- reaction Mo2N(s) + MoO2Cl2(g) → MoCl2(s) + MoO2(s) + MoN(s): optB88-vdW//rev-vdW-DF2 (remark: this method missed its lab check, putting depositions too far uphill) reaction energy (electronic) -2.72 eV, reaction free energy at 200 °C with each gas at 1 bar -1.46 eV, reaction free energy at 300 °C with each gas at 1 bar -1.22 eV, reaction free energy at 400 °C with each gas at 1 bar -0.97 eV
- boron nitride (space group F4̄3m), Cr_B, charge -2, spin 5/2, about Td symmetry, nucleus: N with 4 B at 1.53 to 1.58 Å, 4.0 Å from the atom with the most spin, mean of 12 alike: DD-PBE0 on HSE06 geometries a_iso(¹⁴N) 2.03 MHz, axial part b of the ¹⁴N hyperfine interaction (A∥ = a_iso + 2b) 0.15 MHz, ¹⁴N nuclear quadrupole coupling constant -0.63 MHz, integrated spin magnetization in the atom's Voronoi volume 0.010 electrons
- a shorted capacitor of polar (Pca21) Hf0.5Zr0.5O2 (001) between Mo(110) electrodes, 8 cation planes thick, ordered alloy, bcc Mo strained to fit the film, abrupt single-domain model, polarization counted from cubic fluorite, with Zr in place of all the outermost cations at its top interface, polarized toward the top interface: LDA on r2SCAN+rVV10 geometries (remark: not checked against measurements) internal electric field along the film normal (positive along the polarization) 2.8 MV/cm
- Pd3Si-terminated Fe2P-type Pd2Si(0001) / 7 atomic planes of Ta-terminated rock-salt TaN(111) / Pd3Si-terminated Fe2P-type Pd2Si(0001) junction, stack listed bottom to top, 1:4:1 surface unit cells, maximum strain 2.7%, twist between close-packed rows of successive crystals 9° then 9°, leads aligned: LAK + Landauer transport (remark: the same calculation in r2SCAN missed its lab check on sharp joins of pure metals; an idealized interface; a layer is distorted or partly rebuilt; may not be converged; a lower structure may exist) areal resistance 5.11 fΩ m², average electron reflection coefficient 71.3 %, G/A (Landauer) 0.1396 ×10¹⁵ S/m²
- CoCp2 adsorbed on Si(111), with one CH3 on each top Si atom, molecular adsorbate, areal density 0.87 nm⁻²: rev-vdW-DF2//r2SCAN+rVV10 (remark: not checked against measurements) adsorption energy E_ads (negative = exothermic) -0.33 eV
- rutile GeO2 (space group P42/mnm), Cd on Ge's site, in its lowest form at each charge: DFT-HSE06 (remark: the supercell may bias an open shell's anisotropy; not checked against measurements) rate of change of formation energy with (001) in-plane biaxial tensile strain at charge 0 -145 meV/%, strain derivative of the defect formation energy under uniaxial tension along [100], charge state 0 -40 meV/%
- an α-In2Se3-type monolayer of Ga2SSe2 (Se-Ga-S-Ga-Se from the bottom), in a form that is polar, but stacked as AbBaC, on its own relaxed lattice: r2SCAN+rVV10 (remark: not checked against measurements) energy relative to the polar phase 12.16 meV per 5-atom cell
- otherwise bare Si(001)-2×1 surface with a full top layer of As atoms, reaction Ga (adatom) + As (top layer) → Ga (top layer) + As (adatom) (an adatom's exchange into the top layer), 2.36 nm² surface cell: r2SCAN+rVV10 (remark: not checked against measurements) reaction energy (ΔE_rxn) 0.35 eV
- Si(001) with an overlayer of SiO₂, added F atom (bonded to 1 Si at 1.67 Å; 0.6 Å into the amorphous SiO2 from the interface) at a regular Si-Si bond with added F (charge -1; 0.3 Å into the amorphous SiO2 from the interface) in a stack: DFT-HSE06 (remark: one small model of the interface; the passivant doesn't stay bonded at the defect) IAO atomic charge of fluorine in the electronic ground state -0.59 e
- α-cristobalite SiO₂(101) slab with single (Q3) silanols at a coverage of 4.9 nm⁻², C atom (bonded to H, 2 C and Al; one of 3 alike) of intact adsorbed Al(iPr)3, 0.61 nm⁻² coverage: r2SCAN ΔSCF on r2SCAN+rVV10 geometries (remark: its lab check passed, but had no case like this) C 1s BE (vs. E_vac of the adsorbate-free surface, one-point calibration to experiment) 288.46 eV
- lone Ni adatom at a square-microfaceted A step on Au(111): transition-state theory on RPBE with r2SCAN+rVV10's prefactor (remark: the same calculation in r2SCAN+rVV10 missed its lab check on barriers) hop frequency per pathway on the terrace at 25 °C 3.1e+09 s⁻¹, hop frequency per pathway on the terrace at 100 °C 1.1e+10 s⁻¹, hop frequency per pathway on the terrace at 250 °C 4.7e+10 s⁻¹
- Cd-doped layered hexagonal ZnO (8.33% of cation sites, layers held flat), film constrained in plane to the (0001) net of the wurtzite phase, equibiaxial strain +2%, alloy modeled by one Zn₄₄Cd₄O₄₈ SQS: DFT (LDA) (remark: the same calculation in HSE06 missed its lab check) theoretical VBM–CBM gap (counting any defect levels) 0.89 eV
- Ga on Si's site near the interface of SiO2 on Si3N4, 1.1 Å into the amorphous SiO2 from interface 2, at a site bonded to 1 N + 3 O: TASK (remark: one site in one model; one charge is only metastable; the same calculation in HSE06 missed its lab check) defect level (0/-1) above EV of a-Si₃N₄ -0.41 eV
- HfZrO4 (space group Pc), Ga on Hf's site next to W on Hf's site, polar orthorhombic phase, Hf and Zr in alternate (001) planes, charge 0, spin 1/2, about C1 symmetry, nucleus: Ga with 6 O at 1.93 to 2.25 Å, part of the defect, 3.71 Å from the atom with the most spin: r2SCAN on HSE06 geometries nuclear quadrupole coupling constant (NQCC) of gallium-69 9.23 MHz, integrated spin magnetization in the atom's Voronoi volume 0.000 electrons
- cleavage of the Ge–O bond by aqueous F⁻ in the Ge(OH)₃-OGe(OH)₃ cluster model of GeO₂, associative pathway, 6 additional explicit waters, etchant concentration 1 mol/L: r2SCAN-D4/SMD//B3LYP-D4 (remark: this method missed its lab check; the change with temperature is unreliable) log10 of the per-bond transition state theory rate in s⁻¹ at 80 °C in 1 M etchant 5.7
- (0001) surface of β-Si₃N₄ bearing 6.0 NH₂ and 6.0 NH per square nanometer, band of the wag of NH2 bonded to Hf and Si (the higher in wavenumber of 2 such; one mode per cell) at the reacting site after the step N-H* + N-Hf(NH2)3* → (N)2Hf(NH2)2* + NH3 (earlier: HfCl4 binds at N-H and loses Cl as HCl, then NH3 replaces the grafted group's Cl with NH2, releasing HCl (three times)), cell area 1.5 nm²: DFT-PBEsol (remark: not checked against measurements; the product may have lower forms; rough, from few k-points) in-plane IR intensity per cell (x + y) 370 km/mol
- V_O + H near the interface of a-HfO₂ on a-Al₂O₃, 5.0 angstroms inside the Al₂O₃ (amorphous) from interface 1: HISS (remark: one site in one model; the defect moves or rebonds away from this site; an unsure charge correction; a lower structure may be missing; the passivant doesn't stay bonded at the defect; includes a wider rearrangement of the stack; its depth differs with its charge; not checked against measurements) passivation reaction energy at the midgap Fermi level of amorphous HfO₂, chemical potential set by H₂ molecules (negative if exothermic) -0.44 eV
- amorphous In-Zn-O with In:Zn = 5:1, O atom (bonded to 2 In and 2 Zn; 3.28 Å from the defect) at an O vacancy holding one H (charge +1; as H on metal; the missing O was bonded to 3 In; nearest metals In at 1.9 Å, In at 2.0 Å, In at 2.1 Å, Zn at 3.5 Å and In at 3.5 Å): DFT-r2SCAN (remark: not checked against measurements; a learned potential made the glass; without the cell's charged background, about 0.2 eV higher per unit of positive charge; with the core hole its sign may differ) O 1s XPS binding energy shift (initial-state approximation) referenced to the mean of all O sites in the defect-free film 0.14 eV, O 1s binding energy shift in the initial-state approximation, relative to the same atom without the defect 0.04 eV
- Si₀.₅Ge₀.₅(100), with OH on each dimer's Si and H on its Ge, on alternate sides of the row, band of the O-H stretch of OH bonded to Si (2 modes per cell) at the reacting site before the step O-H* + Hf(NMe2)4 → O-Hf(NMe2)3* + HNMe2, cell area 1.2 nm²: DFT-PBEsol (remark: one random arrangement of the alloy) average length of the stretching bonds 0.973 Å
- amorphous In-Ga-Zn-O (In:Ga:Zn = 2:1:3), O atom (neighbours Zn at 1.98 Å (which has 4 O), In at 2.05 Å (4 O), In at 2.22 Å (6 O); 2.28 Å from the defect) at an O vacancy (charge +2; the missing O was bonded to 3 In and 1 Zn; nearest metals Zn at 2.1 Å, In at 2.2 Å, In at 2.4 Å, In at 2.6 Å and In at 3.5 Å), 1 eV broadening applied, energy calibrant: measured ZnO peak: LAK with a full core hole on r2SCAN geometries (remark: such values missed their lab check; a learned potential made the glass; includes a lasting rearrangement of the glass) O K-edge onset energy (σ = 0.25 Mb) 531.07 eV, O K-edge absorption centroid position in the 528–548 eV window 538.11 eV, position of the 1st of 4 absorption peaks at the O K edge 532.3 eV, photon energy of O K-edge absorption peak 2 of 4 534.3 eV, O K-edge absorption peak energy (3rd of 4 peaks) 539.8 eV, photon energy of the 4th of 4 absorption maxima at the oxygen K edge 545.2 eV
- titanium mononitride (space group Fm3̄m), Re_Ti: PBEsol on r2SCAN geometries (remark: not checked against measurements) defect formation energy of dissolved Re, chemical potentials fixed by bulk Re and bulk Ti 4.61 eV
- AlN in the flat-layer P6_3/mmc-type hexagonal structure (planarity imposed), with Be on 16.7% and Ti on 16.7% of cation sites, relaxed lattice parameters and positions (zero stress), one Al₃₂Be₈Ti₈N₄₈ SQS, no configurational averaging: r2SCAN+rVV10 (remark: not checked against measurements) relative energy with respect to the wurtzite phase 136.7 meV per formula unit
- monoclinic zirconium oxide, N_O–N_O complex, charge +1, spin 1/2, on the O site with 3 Zr at a mean 2.09 Å and the O site with 3 Zr at a mean 2.09 Å, about C1 symmetry, nucleus: Zr with 5 O at 2.10 to 2.19 Å and 2 N at 2.11 to 2.21 Å, 2.11 Å from the atom with the most spin: DFT-HSE06 (remark: the isotropic part is numerically unsure by about 3 MHz; the isotropic part lacks core polarization) isotropic ⁹¹Zr HFCC 5.06 MHz
- reaction Ir(hfac)(CO)2* → Ir(hfac)(CO)* + CO* on Ir(111) precovered with 4.3 C2H5 per nm², 1.61 nm² cell, hfac: hexafluoroacetylacetonate: RPBE//rev-vdW-DF2 (remark: the reactant is unbound in this method, so this means little) forward activation barrier from the adsorbed reactant 0.29 eV
- amorphous In-Ga-Zn-O (In:Ga:Zn = 3:1:1), O atom (bonded to 4 In; 3.67 Å from the defect) at interstitial H (charge +1; as a hydroxyl; nearest metals Ga at 2.4 Å, In at 2.6 Å, Ga at 2.6 Å, In at 2.9 Å and In at 2.9 Å): DFT-r2SCAN (remark: not checked against measurements; a learned potential made the glass; without the cell's charged background, about 0.2 eV higher per unit of positive charge; with the core hole its sign may differ) O 1s XPS binding energy shift (initial-state approximation) referenced to the mean of all O sites in the defect-free film 0.11 eV, O 1s binding energy shift in the initial-state approximation, relative to the same atom without the defect 0.12 eV
- pristine (0001) facet of α-phase Al₂O₃, C atom (bonded to O and S, and to O of the surface) of intact adsorbed COS, 0.73 nm⁻² coverage: r2SCAN on r2SCAN+rVV10 geometries initial-state Bader charge of C (no core hole) 1.31 e
- hydroxylated anatase TiO₂(001) with 4.7 terminal OH/nm², reaction O-H* + TiCp(NMe2)3 → O-Ti(NMe2)3* + CpH (first ligand exchange), 1.28 nm² surface cell: HSE06-D3(BJ)//r2SCAN+rVV10 (remark: r2SCAN+rVV10 missed its lab check on barriers; a barrierless path may exist; a lower path may exist; charge probably enters the slab's conduction band, so it's sensitive to the k-mesh and method) activation energy from the adsorbed state 1.09 eV, Ea,overall incl. desorption (largest energy increase from any state to a later one) 1.09 eV
- Si₄O₅N₂ glass, reaction Si-N + HCl → Si-Cl + H-N of one molecule with one Si-N bond, one site chosen for a low-lying TS, d(Si–N) = 1.62 Å, ∠Si–N–Si = 142°, 4 N on the attacked Si, 2 Si on the leaving N: r2SCAN on r2SCAN+rVV10 geometries (remark: the same calculation in r2SCAN+rVV10 missed its lab check on reaction energies; a learned potential made the glass; the attacked bond doesn't fully break) ΔE_rxn (vs. free molecule + empty glass, negative = favourable) -0.63 eV
- gas-phase dissociation ScH(NEtMe)2 → ScH(NEtMe) + NEtMe: B2GP-PLYP-D3(BJ)//ωB97X-D3(BJ) (remark: not checked against measurements) D_0 3.92 eV
- zinc-blende GaP (space group F-43m), interstitial Ga, net spin 1 μB at charge 0 and 0 μB at charge -1: HISS (remark: one charge is never the lowest (negative U); this method missed its lab check) acceptor level (0/1-) above Ev 1.92 eV, acceptor level (0/1-) below Ec 0.62 eV
- gas-phase ion-pair formation e⁻ + Ta(CH2SiMe3)Cl4 → TaCl4⁻ + CH2SiMe3⁺ (rearranged) + e⁻: ωB97M-V//ωB97X-D3(BJ) (remark: not checked against measurements; a ground state's spin is unsure) thermochemical reaction threshold ΔE(0 K) 6.97 eV
- AlN(101̄0) with NH₂ and H coadsorbed on all surface Al and N sites, respectively (one per site), reaction N-AlMeCl* + NH2 → N-AlCl(NH2)* + Me (ligand's substitution by a radical; following N-H* + AlMe2Cl → N-AlMeCl* + CH4; the grafted Al is bonded to one N and one NH2 of the surface), 0.93 nm² supercell: HSE06-D3(BJ)//r2SCAN+rVV10 (remark: not checked against measurements) energy of the separated products relative to the separated reactants -1.11 eV, E(adsorbed products before desorption) − E(separated reactants) -1.33 eV, ΔE_des (gaseous product) 0.22 eV